First-principles data

Formula & Symmetry & Case & Theory & Remark & Result \\
\hline
AuAgSn2 & P21/m & (001) surface, 21.1 Å film & vdW-DF & doubtful & N(E) within ~0.2 eV of E_F 0.383 states/eV per atom \\
GaAlSb2 & I-42d & - & HISS+SOC & - & calculated smallest direct gap 1.618 eV \\
Ni2Al5 & C2/c & - & LDA & doubtful: it includes the strain energy of another functional's geometry & ΔH_f -0.45 eV atom⁻¹ \\
rock-salt InSe & Fm-3m & (001) surface, 14.5 Å film & r²SCAN+SOC & - & N(E) within ~0.2 eV of E_F 0.417 states/eV per atom \\
As2S2Se & - & sheet & mBEEF & - & CBM depth below vacuum 3.70 eV \\
CaPtO3 & P6_322 & - & GGA-PBEsol & doubtful & m_e* 1.78 m₀ \\
Pt5TlP & P4/mmm & neutral N interstitial, 28-atom cell & GGA-PBEsol & - & N(E) within ~0.4 eV of E_F 0.322 states/eV per atom \\
Pt3Au & Pmmm & - & SevenNet-0 (machine-learned potential) & - & atomic volume 16.2 A^3/atom \\
Hf3TiS2Se6 & C2 & nanosheet, 1L nanosheet & rev-vdW-DF2 & - & VBM depth below vacuum 5.76 eV \\
CdHgZn2Se4 & Pm & - & PET-MAD-S 1.6 (machine-learned potential) & - & bulk modulus K 53 GPa \\
Al5P4Sb & I-4 & neutral Al-on-Sb antisite defect, 40-atom supercell & DD-r²SCANH & - & calculated largest E_g near the Fermi energy 1.081 eV; calculated gap between the highest occupied and lowest unoccupied levels 1.081 eV; total spin magnetic moment of the cell 2 Bohr magnetons; largest local magnetic moment (spin contribution) 0.377 Bohr magnetons \\
MgZn2Se2S & Cm & - & GGA-PBEsol & - & atomic volume 22.5 A^3/atom \\
In2AlP3 & Pm & neutral P self-interstitial, 24-atom supercell & LDA & - & calculated gap between the highest occupied and lowest unoccupied levels 0.000 eV \\
Ni3Si & Pm-3m & Cr substituting for Ni, 1 in 24 & GGA-PBEsol & - & substitution energy E_sub 1.10 eV \\
MoRu2 & P63/mmc & (0001) surface, 6.5 Å film & GGA-PBEsol & - & N(E) within ~0.2 eV of E_F 1.528 states/eV per atom \\
Sc3InN4 & C2/c & - & WC & - & calculated electronic band gap 1.00 eV \\